Computed values

Al₂O₃/GaN(0001), N atom (bonded to 3 Ga at 1.94 to 1.98 Å and 1 Al at 1.99 Å; 2.4 Å from the defect's centre; 0.7 Å into the GaN from the interface at the N face (000-1) of GaN) at interstitial H (charge -1; 2.2 Å into the GaN from the interface at the N face (000-1) of GaN) in a stack | HSE06 ΔSCF (remark: atoms' shifts narrowly missed their lab check; one small model of the interface; the glass has partly ordered) | core-level N 1s binding-energy shift (relative to the same atom without the defect): -0.70 eV
pristine W(110), reaction Hf(NMe2)4 → C8H23HfN4* + H* (by C-H scission; Hf(NMe2)4 = tetrakis(dimethylamido)hafnium) at a full inhibitor layer of benzotriazole (bound by benzotriazole → C6H5N3*; 2.0 per nm²), less one molecule per cell,, 1.48 nm² surface unit cell, gas-phase pressure of 10 Pa | transition-state theory on optB88-vdW//r2SCAN+rVV10 (remark: not checked against measurements; with estimated vibrations) | log10 of the net rate per site in s⁻¹, ignoring competing reactions (150 °C): 4.1 | log10 of the net rate per site in s⁻¹, ignoring competing reactions (250 °C): 4.1 | log10 of the net rate per site in s⁻¹, ignoring competing reactions (350 °C): 3.9
A-lanthanum sesquioxide, N_O–Ge_La complex, q = +2, 4-coordinate O site, point group C1 | PBEsol at r2SCAN's lattice (remark: further local modes may be missing) | bond length N-O (at the defect): 1.489 Å
low-density a-InGaZnO₄ (ρ = 5.53 g/cm³), Zn atom (bonded to 4 O; 3.16 Å from the defect) at an O vacancy holding one H (charge -1; as H on metal; the missing O was bonded to 2 In and 1 Ga; nearest metals In at 1.9 Å, Ga at 1.9 Å, In at 2.1 Å, Zn at 3.9 Å and Zn at 3.9 Å) | LAK on r2SCAN geometries (remark: such values missed their lab check; a learned potential made the glass; metals trap two of the electrons, and in HSE06 such forms are almost never as stable as charge +1) | quadrupole coupling C_Q of ⁶⁷Zn: -8.5 MHz
cubic BAs (F-43m), Hf on B's site, charge +1, Hf relaxed off the site, no free-carrier scattering | HSE06 (partly with r2SCAN force constants) + T-matrix and Boltzmann transport (remark: the same calculation in r2SCAN missed its lab check on dopants that give free carriers; rough, as it's largely extrapolated to long waves; from a small supercell, whose images affect the defect strongly) | lattice thermal conductivity at 300 K (1e21 defects/cm³): 26.3 W/(m K)
aqueous cleavage of the Si-H bond of SiH(SiH3)2-H (a cluster model of silicon) by OH⁻ with N(CH3)4⁺, explicit solvation by 3 extra waters, 1 molar etchant in preassociated form, associative channel | ωB97M-V/SMD//B3LYP-D4 (remark: this method missed its lab check; in ωB97M-V/SMD it lies below a neighboring minimum, so is no barrier from that side) | Gibbs energy of the third transition state relative to the separated reactants (H transfer, 25 °C): 50.3 kJ/mol
added Cu atom in a-TeO₂, q = 0, cell-to-cell mean | HSE06 on r2SCAN geometries (remark: not checked against measurements; a learned potential made the glass; charge or spin leaves the guest in some cells) | barrier to migrate 10 Å from its lowest site: 1.22 eV
amorphous oxide with a metal composition of In:Ga:Zn = 3:1:2, O atom (bonded to 4 In; 3.05 Å from the defect) at interstitial H (charge -1; as a hydroxyl; nearest metals In at 2.3 Å, In at 2.4 Å, In at 2.4 Å, In at 2.8 Å and In at 2.9 Å) | HSE06 on r2SCAN geometries (remark: such values missed their lab check; a learned potential made the glass; it may ionize in a larger cell; metals trap two of the electrons, and in HSE06 such forms are almost never as stable as charge +1) | quadrupole coupling C_Q of ¹⁷O: 2.03 MHz